With optB88-vdW on rev-vdW-DF2 geometries, we obtain for an ordered monolayer of the amine C10H6F17N (R-NH2 → RNH2*, R = 1H,1H,2H,2H-perfluorodecyl) on clean Cu(111) (3.04 molecules per nm², 1 per cell) (remark: not checked against measurements; noisy by about 0.05 eV) a substrate workfunction (WF) before SAM deposition of 5.06 eV.